DFT results

| compound | space group | theory | result |
|---|---|---|---|
| NbNi7As2 | I4/mmm | r2SCAN | calculated Eg 0.00 eV |
| Pt8PdCaSr2 | R-3m | r2SCAN | ΔHf -0.74 eV/atom |